DFT results

Compound; Space group; System; Functional; Result
HfZrSe3Te; P3m1; +2% biaxial strain in the (0001) plane, other dimensions held; LDA+SOC; N(E) within ~0.2 eV of EF 0.199 states/eV per atom
GaAlSeS; P3m1; -; HSE06+D3(BJ); calculated band gap Eg 1.9 eV